Compound	Symmetry	System	Functional	Remark	Result
Ca9Ag18Cd2Ga16	Cm	middle pair	PBEsol	-	D(E) averaged from about 0.4 eV below to about 0.4 eV above E_F 0.480 states/eV per atom
ordered PtSe₁.₇₅Te₀.₂₅	P3m1, no. 156	As replacing Se (AsSe) (site 1 of 7), 1 out of 21	r2SCAN-L	-	D(E) averaged from about 0.4 eV below to about 0.4 eV above E_F 0.250 states/eV per atom
Y₂Sc₆O	Fm3̄m, no. 225	-	MS-PBEl	-	D(E) averaged from about 0.4 eV below to about 0.4 eV above E_F 1.464 states/eV per atom
Rh₄CuZn₃	I4/mmm, no. 139	neutral vacancy on the Cu sublattice (VCu), calculated in a cell of 32 atoms	PBEsol	-	D(E) averaged from about 0.4 eV below to about 0.4 eV above E_F 1.148 states/eV per atom
Mn₄Co₅Ni	P4/mmm, no. 123	-	BEEF-vdW	-	D(E) averaged from about 0.4 eV below to about 0.4 eV above E_F 1.083 states/eV per atom; spin polarization near the Fermi level 11.87 %; largest atomic spin magnetic moment 3.026 μ_B
TaCo₂Cu	Fm3̄m, no. 225	Nb replacing Ta (NbTa), 1 out of 8	LDA	-	D(E) averaged from about 0.4 eV below to about 0.4 eV above E_F 0.540 states/eV per atom
V2GaC	P63/mmc	-	SCAN	-	D(E) averaged from about 0.4 eV below to about 0.4 eV above E_F 0.555 states/eV per atom
Yb2Au2Pb	P4/mbm	-	r2SCAN+SOC	doubtful: the average over energy may be far from the value at the Fermi level itself, and can even change the other way	D(E) averaged from about 0.4 eV below to about 0.4 eV above E_F 3.878 states/eV per atom
Ca5Bi3O12	P-62m	-	r2SCAN	-	D(E) averaged from about 0.4 eV below to about 0.4 eV above E_F 0.141 states/eV per atom
Ce2CoIr3B4C2	C222	-	PBEsol	-	D(E) averaged from about 0.4 eV below to about 0.4 eV above E_F 1.077 states/eV per atom; energy of mixing ΔE_mix (reference states: CeIr₂B₂C and CeCo₂B₂C, both in space group I4/mmm) 0.747 meV per atom
TiNbC	R3m, no. 160	-	mBEEF	-	D(E) averaged from about 0.4 eV below to about 0.4 eV above E_F 0.678 states/eV per atom
tetragonal pentamolybdenum trisilicide	-	vanadium replacing Mo (6-fold site), V doping level: 5%	r2SCAN	-	D(E) averaged from about 0.4 eV below to about 0.4 eV above E_F 0.609 states/eV per atom